An In atom (bonded to 5 O; to 6 O without the defect; 2.65 Å from the defect) at an O vacancy holding one H (charge +1; as H on metal; the missing O was bonded to 2 In and 2 Zn; nearest metals In at 2.0 Å, Zn at 2.2 Å, Zn at 2.2 Å, In at 2.6 Å and Zn at 3.2 Å) in amorphous InGaZnO4 was studied in r²SCAN (remark: not checked against measurements; a learned potential made the glass; without the cell's charged background, about 0.2 eV higher per unit of positive charge; with the core hole its sign may differ), where its ΔE$_B$(In 1s, initial state) with respect to the pristine-film In average equals 0.39 eV and its initial-state In 1s core-level binding energy shift relative to the same atom in the defect-free structure equals 0.38 eV.